First-principles data

HISS predicts that Mn3NaO6(0 1 0) surface [C2/m, No. 12] (film thickness 12.6 Å) (remark: doubtful: it includes the strain energy of another functional's geometry) has an E_surf of 0.71 J m-2.
MACE-MPA-0 (machine-learned potential) predicts that Ti2HfN(1 0 0) surface [Cmmm, No. 65] (film thickness 4.6 Å) has an E_surf of 1.58 J m-2.
BLYP predicts that the (11-20) surface of MgBe2P2 [P-3m1] (5.4 Å film) (remark: doubtful: it includes the strain energy of another functional's geometry) has an E_surf of 0.65 J m-2.
HSE06 predicts that Zn3PtY3Si2(10-10) surface [P-62m, No. 189] (film thickness 5.9 Å) (remark: doubtful: it includes the strain energy of another functional's geometry) has an E_surf of 1.50 J m-2.
HSE06 gives Gd2Te3(1 0 0) surface [Pnma, No. 62] (film thickness 11.9 Å) (remark: doubtful: it includes the strain energy of another functional's geometry) an E_surf of 0.28 J m-2.
r2SCAN+rVV10 gives the (001) surface of Sr2VN3 [C2/c] (6.1 Å film) an E_surf of 1.20 J m-2.
vdW-DF predicts that NiZrGe half-Heusler(1 1 0) surface (film thickness 4.1 Å) (remark: doubtful: it includes the strain energy of another functional's geometry) has an E_surf of 1.87 J m-2.
EAM (force field) predicts that Co6W7(10-11) surface [R-3m, No. 166] (film thickness 8.1 Å) has an E_surf of 2.60 J m-2.
HSE06 gives pyrite-type GeN2(0 0 1) surface [Pa-3, No. 205] (film thickness 4.7 Å) an E_surf of 1.75 J m-2.
r2SCAN predicts that Co2ScBSi(1 0 0) surface [I4mm, No. 107] (film thickness 3.6 Å) has an E_surf of 2.56 J m-2.
PBEsol predicts that the (010) surface of Hf2NiSi2 [C2/m] (5.8 Å film) has an E_surf of 2.62 J m-2.
PBEsol predicts that the (100) surface of GdPt2Si2 [P4/nmm] (8.3 Å film) has an E_surf of 1.49 J m-2.
HSE06 predicts that BiSn2Au6(0 0 1) surface [C2/c, No. 15] (film thickness 7.0 Å) (remark: doubtful: it includes the strain energy of another functional's geometry) has an E_surf of 0.41 J m-2.
r2SCAN gives PbCoO6At(11-20) surface [P312, No. 149] (film thickness 5.2 Å) an E_surf of 0.59 J m-2.
PBEsol+D3(BJ) predicts that HgK2Cs2Sb2(11-20) surface [R-3m, No. 166] (film thickness 15.2 Å) (remark: doubtful: it includes the strain energy of another functional's geometry) has an E_surf of 0.31 J m-2.
PET-OMat-S (machine-learned potential) gives CrB-type MnB(1 0 0) surface (film thickness 8.7 Å) an E_surf of 3.27 J m-2.
PBEsol gives Cu4Hf3Si2(10-10) surface [P-62m, No. 189] (film thickness 5.4 Å) an E_surf of 2.55 J m-2.
LDA gives ZnAgSc4(1 1 0) surface [P4/mmm, No. 123] (film thickness 4.6 Å) (remark: doubtful: it includes the strain energy of another functional's geometry) an E_surf of 1.22 J m-2.
optB86b-vdW predicts that Al6Au2Pd(0 0 1) surface [Immm, No. 71] (film thickness 12.6 Å) (remark: doubtful: it includes the strain energy of another functional's geometry) has an E_surf of 1.35 J m-2.
r2SCAN gives Au4PtY5(1 1 0) surface [P4/mmm, No. 123] (film thickness 5.0 Å) an E_surf of 1.06 J m-2.
PET-OMAD-S (machine-learned potential) predicts that the (100) surface of LaRhPdP2 [P4/nmm] (8.4 Å film) has an E_surf of 1.07 J m-2.
r2SCAN gives Ga2RuCa(1 0 0) surface [Pnma, No. 62] (film thickness 11.0 Å) an E_surf of 1.35 J m-2.
PBEsol predicts that Ga2Sr2BaSi2(1 0 0) surface [Immm, No. 71] (film thickness 10.4 Å) has an E_surf of 0.92 J m-2.
mBEEF gives MoZr2Mg(1 1 0) surface [P4/mmm, No. 123] (film thickness 7.2 Å) (remark: doubtful: it includes the strain energy of another functional's geometry) an E_surf of 1.65 J m-2.
PBEsol gives Hf2ScCaN4(1 1 0) surface [Imma, No. 74] (film thickness 9.1 Å) an E_surf of 1.31 J m-2.
vdW-DF-C09 predicts that ZrPbF6(1 1 0) surface [Cmme, No. 67] (film thickness 9.3 Å) (remark: doubtful: it includes the strain energy of another functional's geometry) has an E_surf of 0.55 J m-2.
HSE03 predicts that PdRbCsS2(1 0 0) surface [Imm2, No. 44] (film thickness 11.0 Å) (remark: doubtful: it includes the strain energy of another functional's geometry) has an E_surf of 0.60 J m-2.
r2SCAN+SOC predicts that Zn3CdS4(0 1 0) surface [Cm, No. 8] (film thickness 9.6 Å) (remark: doubtful: it includes the strain energy of another functional's geometry) has an E_surf of 0.44 J m-2.
LDA predicts that Bi2Te2Se(0 1 0) surface [P2_1/m, No. 11] (film thickness 8.7 Å) (remark: doubtful: it includes the strain energy of another functional's geometry) has an E_surf of 0.46 J m-2.
PBEsol predicts that the (110) surface of Pd2B [Pnnm] (3.5 Å film) has an E_surf of 1.59 J m-2.
MS0 predicts that RbFrO4(0 1 0) surface [C2/m, No. 12] (film thickness 6.4 Å) (remark: doubtful: it includes the strain energy of another functional's geometry) has an E_surf of 0.25 J m-2.
PBEsol gives AgBa2(1 1 0) surface [I4/mmm, No. 139] (film thickness 11.5 Å) an E_surf of 0.43 J m-2.